Computed values

[PET-OMat-S (machine-learned potential)] monoclinic Pt4Co3WMo [Cm, No. 8]: bulk modulus = 236 GPa
[PBEsol] Rb2CaZn2Se4 [C2/m]: bulk modulus = 28 GPa
[SevenNet-l3i5 (machine-learned potential)] tetragonal Al5RhRu4 [P4/m, No. 83]: bulk modulus = 208 GPa
[PET-OMat-S (machine-learned potential)] monoclinic ordered Zr0.5Ti1.5Ni2InSb [C2, No. 5]: bulk modulus = 112 GPa
[MACE-MPA-0 (machine-learned potential)] monoclinic NiCo5PtFe2 [Cm, No. 8]: bulk modulus = 193 GPa
[MACE-MPA-0 (machine-learned potential)] CoNi3Cu10 [C2]: bulk modulus = 144 GPa
[PBEsol] tetragonal BeGeSb2 [I-42d, No. 122]: bulk modulus = 58 GPa
[PBEsol] tetragonal Au8Ir [I4/mmm, No. 139]: bulk modulus = 191 GPa